Ba3ScSb3(001) slab (P2_1/c) by r2SCAN (remark: on (001), O next to Ba, H to Ba and Sb) -> dissociation barrier of adsorbed H2O (r2SCAN) 0.48 eV, dissociative chemisorption energy of H2O with fragments on neighbouring sites at the r²SCAN level -0.94 eV, DFT-r2SCAN transition-state energy for bond cleavage in H2O -0.551 eV
vysotskite (PdS) (P4_2/m), (121) slab by r2SCAN (remark: on (121), O next to Pd, H to S) -> dissociation barrier of adsorbed H2O (r2SCAN) 0.96 eV, dissociative chemisorption energy of H2O with fragments on neighbouring sites at the r²SCAN level -0.37 eV, DFT-r2SCAN transition-state energy for bond cleavage in H2O -0.009 eV
Ta7Fe6(0001) slab (R-3m) by r2SCAN (remark: on the Ta side of (0001), next to Ta) -> dissociation barrier of adsorbed H2O (r2SCAN) 0.30 eV, dissociative chemisorption energy of H2O with fragments on neighbouring sites at the r²SCAN level -2.49 eV, DFT-r2SCAN transition-state energy for bond cleavage in H2O -0.625 eV
double perovskite Ba2MnWO6(111) slab by r2SCAN (remark: on (111), O next to Ba and Mn, H to Ba, Mn and O) -> dissociation barrier of adsorbed H2O (r2SCAN) 0.16 eV
Cu2HgSnTe4 (I-42m), (001) surface by r2SCAN (remark: on (001), O next to Cu, H to Te) -> dissociation barrier of adsorbed H2O (r2SCAN) 1.89 eV, activation barrier E_a for dissociative adsorption of H2O(g) calculated with the r2SCAN functional 1.53 eV, dissociative chemisorption energy of H2O with fragments on neighbouring sites at the r²SCAN level 1.42 eV, DFT-r2SCAN transition-state energy for bond cleavage in H2O 1.533 eV
Ta2Nb2Ru(110) slab (I4/mmm) by r2SCAN (remark: on (110), O next to Nb and Ta, H to Ta) -> dissociation barrier of adsorbed H2O (r2SCAN) 0.18 eV, DFT-r2SCAN transition-state energy for bond cleavage in H2O -0.68 eV
NiAs-type ScTe(10-10) slab (P6_3/mmc) by r2SCAN (remark: on (10−10), next to Sc) -> dissociation barrier of adsorbed H2O (r2SCAN) 0.81 eV, dissociative chemisorption energy of H2O with fragments on neighbouring sites at the r²SCAN level -2.00 eV, DFT-r2SCAN transition-state energy for bond cleavage in H2O -0.112 eV
Ti6VGa5 (P2/m), (001) surface by r2SCAN (remark: on (001), O next to Ti, H to Ga and Ti) -> dissociation barrier of adsorbed H2O (r2SCAN) 0.39 eV, DFT-r2SCAN transition-state energy for bond cleavage in H2O -0.424 eV
Y2Cu2Pb(201) slab (P4/mbm) by r2SCAN (remark: on (201), O next to Y, H to Cu and Y) -> dissociation barrier of adsorbed H2O (r2SCAN) 0.25 eV, DFT-r2SCAN transition-state energy for bond cleavage in H2O -0.7 eV, dissociative chemisorption energy of H2O with fragments on neighbouring sites at the r²SCAN level -2.38 eV
Ti3GaN(100) slab (Pm-3m) by r2SCAN (remark: on the TiGa side of (100), O next to Ti, H to Ga and Ti) -> dissociation barrier of adsorbed H2O (r2SCAN) 0.67 eV, dissociative chemisorption energy of H2O with fragments on neighbouring sites at the r²SCAN level -1.67 eV, DFT-r2SCAN transition-state energy for bond cleavage in H2O -0.327 eV
FeCo3(111) slab (Pm-3m) by r2SCAN (remark: on (111), O next to Fe, H to Co and Fe) -> dissociation barrier of adsorbed H2O (r2SCAN) 0.75 eV, activation barrier E_a for dissociative adsorption of H2O(g) calculated with the r2SCAN functional 0.22 eV, DFT-r2SCAN transition-state energy for bond cleavage in H2O 0.218 eV
TmFe2Al (Pmma), (001) surface by r2SCAN (remark: on (001), O nearest to Tm, H to Al) -> dissociation barrier of adsorbed H2O (r2SCAN) 0.34 eV, DFT-r2SCAN transition-state energy for bond cleavage in H2O -0.511 eV
HfTi2N2(103) slab (Immm) by r2SCAN (remark: on (103), O nearest to Ti, H to Hf) -> dissociation barrier of adsorbed H2O (r2SCAN) 0.30 eV, DFT-r2SCAN transition-state energy for bond cleavage in H2O -0.431 eV
Sr2NiRh3(0001) slab (R-3m) by r2SCAN (remark: on (0001), O next to Sr, H to Rh and Sr) -> dissociation barrier of adsorbed H2O (r2SCAN) 0.16 eV, DFT-r2SCAN transition-state energy for bond cleavage in H2O -0.755 eV
FeCo4(310) slab (I4/m) by r2SCAN (remark: on (310), O next to Co and Fe, H to Co) -> dissociation barrier of adsorbed H2O (r2SCAN) 0.74 eV, activation barrier E_a for dissociative adsorption of H2O(g) calculated with the r2SCAN functional 0.20 eV, dissociative chemisorption energy of H2O with fragments on neighbouring sites at the r²SCAN level -1.53 eV, DFT-r2SCAN transition-state energy for bond cleavage in H2O 0.204 eV
Ta3In (P4/mmm), (001) surface by r2SCAN (remark: on the Ta side of (001), next to Ta) -> dissociation barrier of adsorbed H2O (r2SCAN) 0.28 eV, dissociative chemisorption energy of H2O with fragments on neighbouring sites at the r²SCAN level -2.34 eV, DFT-r2SCAN transition-state energy for bond cleavage in H2O -0.512 eV
YCu4Ge2 (P42/mnm), (211) surface by r2SCAN (remark: on (211), O next to Y, H to Ge and Y) -> dissociation barrier of adsorbed H2O (r2SCAN) 0.71 eV, DFT-r2SCAN transition-state energy for bond cleavage in H2O -0.374 eV
MgZr3(100) slab (Pm-3m) by r2SCAN (remark: on the Zr side of (100), next to Zr) -> dissociation barrier of adsorbed H2O (r2SCAN) 0.13 eV, dissociative chemisorption energy of H2O with fragments on neighbouring sites at the r²SCAN level -3.08 eV, DFT-r2SCAN transition-state energy for bond cleavage in H2O -0.721 eV
Rh5Sn3(201) slab (Pbam) by r2SCAN (remark: on (201), next to Rh) -> dissociation barrier of adsorbed H2O (r2SCAN) 0.88 eV, activation barrier E_a for dissociative adsorption of H2O(g) calculated with the r2SCAN functional 0.36 eV, DFT-r2SCAN transition-state energy for bond cleavage in H2O 0.364 eV
Mg2Hg7(10-11) slab (P-3m1) by r2SCAN (remark: on (10−11), O next to Mg, H to Hg) -> dissociation barrier of adsorbed H2O (r2SCAN) 0.61 eV, dissociative chemisorption energy of H2O with fragments on neighbouring sites at the r²SCAN level -0.93 eV, DFT-r2SCAN transition-state energy for bond cleavage in H2O -0.103 eV
G-phase Nb6Co16Ge7(110) slab by r2SCAN (remark: on the Co side of (110), O next to Nb, H to Co and Nb) -> dissociation barrier of adsorbed H2O (r2SCAN) 0.29 eV, dissociative chemisorption energy of H2O with fragments on neighbouring sites at the r²SCAN level -1.51 eV, DFT-r2SCAN transition-state energy for bond cleavage in H2O -0.634 eV
Ta3Al(100) slab (Pm-3n) by r2SCAN (remark: on (100), next to Ta) -> dissociation barrier of adsorbed H2O (r2SCAN) 0.25 eV, DFT-r2SCAN transition-state energy for bond cleavage in H2O -0.77 eV, dissociative chemisorption energy of H2O with fragments on neighbouring sites at the r²SCAN level -3.02 eV
Ni7PdSi8(-111) slab (P-1) by r2SCAN (remark: on (−111), O next to Si, H to Ni) -> dissociation barrier of adsorbed H2O (r2SCAN) 0.52 eV, dissociative chemisorption energy of H2O with fragments on neighbouring sites at the r²SCAN level -1.42 eV, DFT-r2SCAN transition-state energy for bond cleavage in H2O -0.042 eV
rocksalt HfN(100) slab by r2SCAN (remark: on (100), nearest to Hf and N) -> dissociation barrier of adsorbed H2O (r2SCAN) 0.41 eV, DFT-r2SCAN transition-state energy for bond cleavage in H2O -0.434 eV, dissociative chemisorption energy of H2O with fragments on neighbouring sites at the r²SCAN level -0.80 eV
α-Ti(11-20) slab (P6_3/mmc) by r2SCAN (remark: on (11−20)) -> dissociation barrier of adsorbed H2O (r2SCAN) 0.30 eV, DFT-r2SCAN transition-state energy for bond cleavage in H2O -0.668 eV, dissociative chemisorption energy of H2O with fragments on neighbouring sites at the r²SCAN level -2.48 eV
Cu7Ag(001) slab (Pmmm) by r2SCAN (remark: on the Cu side of (001), next to Cu) -> dissociation barrier of adsorbed H2O (r2SCAN) 0.81 eV, activation barrier E_a for dissociative adsorption of H2O(g) calculated with the r2SCAN functional 0.31 eV, dissociative chemisorption energy of H2O with fragments on neighbouring sites at the r²SCAN level -0.75 eV, DFT-r2SCAN transition-state energy for bond cleavage in H2O 0.307 eV
Ni2ZrGe (P63/mmc), (10-12) surface by r2SCAN (remark: on (10−12), O next to Zr, H to Ge and Zr) -> dissociation barrier of adsorbed H2O (r2SCAN) 0.38 eV, DFT-r2SCAN transition-state energy for bond cleavage in H2O -0.76 eV, dissociative chemisorption energy of H2O with fragments on neighbouring sites at the r²SCAN level -1.91 eV
In3Se2(0001) slab (R-3m) by r2SCAN (remark: on (0001), next to In) -> dissociation barrier of adsorbed H2O (r2SCAN) 1.63 eV, activation barrier E_a for dissociative adsorption of H2O(g) calculated with the r2SCAN functional 1.27 eV, dissociative chemisorption energy of H2O with fragments on neighbouring sites at the r²SCAN level 0.15 eV, DFT-r2SCAN transition-state energy for bond cleavage in H2O 1.265 eV
FeIr3Al4(110) slab (P4/mmm) by r2SCAN (remark: on (110), O next to Al and Fe, H to Ir) -> dissociation barrier of adsorbed H2O (r2SCAN) 0.66 eV, dissociative chemisorption energy of H2O with fragments on neighbouring sites at the r²SCAN level -1.93 eV, DFT-r2SCAN transition-state energy for bond cleavage in H2O -0.099 eV
LaNi2In2(310) slab (C2/m) by r2SCAN (remark: on (310), O next to La, H to La and Ni) -> dissociation barrier of adsorbed H2O (r2SCAN) 0.45 eV, DFT-r2SCAN transition-state energy for bond cleavage in H2O -0.271 eV
TaCo (R-3m), (0001) surface by r2SCAN (remark: on the TaCo side of (0001), O next to Ta, H to Co and Ta) -> dissociation barrier of adsorbed H2O (r2SCAN) 0.40 eV, dissociative chemisorption energy of H2O with fragments on neighbouring sites at the r²SCAN level -2.53 eV, DFT-r2SCAN transition-state energy for bond cleavage in H2O -0.634 eV
CrB-type TaB(010) slab by r2SCAN (remark: on (010), next to Ta) -> dissociation barrier of adsorbed H2O (r2SCAN) 0.15 eV, DFT-r2SCAN transition-state energy for bond cleavage in H2O -0.989 eV, dissociative chemisorption energy of H2O with fragments on neighbouring sites at the r²SCAN level -3.29 eV